DFT results

Calculations on Pd substituting for Cu in stannite Cu2CdSnS4 [I-42m] (1 in 8) with DFT (r2SCAN) yield a lattice constant a of 5.581 Å, a lattice constant c of 10.98 Å, a mean distance from the doped site to its 4 nearest neighbours of 2.403 Å and a change in volume per atom of 0.876 %.
With DFT (r2SCAN), we obtain for C-site Si (site 4 of 4) in Ti5Mo2C7 [R-3m] (Si doping level: 14.3%) a lattice constant a of 3.068 Å, a lattice constant c of 56.79 Å, a mean distance from the doped site to its 6 nearest neighbours of 2.709 Å and a change in volume per atom of 8.273 %.